Compound & Case & Theory & Remark & NQCC C_Q for ¹⁷O [MHz] \\
\hline
a-InGaZnO$_{4}$ (low density, 5.53 g/cc) & O atom (bonded to 1 In, 2 Ga and 1 Zn; 3.96 Å from the defect) at interstitial H (charge -1; as a hydroxyl; nearest metals Ga at 2.4 Å, Zn at 2.5 Å, Zn at 2.5 Å, Zn at 2.9 Å and Ga at 3.1 Å) & HSE06 on r²SCAN geometries & such values missed their lab check; a learned potential made the glass; it may ionize in a larger cell; metals trap two of the electrons, and in HSE06 such forms are almost never as stable as charge +1; includes a lasting rearrangement of the glass & 2.69 \\